[r2SCAN-D4/SMD//B3LYP-D4] the aqueous reaction Si(NH2)2(SiH3)(NHSiH3) + H2O → SiH3(NH2) + Si(OH)(NH2)2(SiH3), undissociated molecules at 1 mol/L in pure water, no explicit solvent (remark: checked against only a few measurements): Gibbs energy of reaction at 25 °C = -43.4 kJ/mol
[ωB97M-V/SMD//B3LYP-D4] aqueous reaction H8N4Si2 (SMILES N[Si]1(N)N[SiH2]N1) + H3PO4 → Si(NH2)2(NHSiH2NH2)(OP(O)(OH)2), 1 M in pure H2O, no dissociation, no explicit solvent waters (remark: checked against only a few measurements): Gibbs energy of reaction at 25 °C = -126.9 kJ/mol, electronic energy of reaction = -188.1 kJ/mol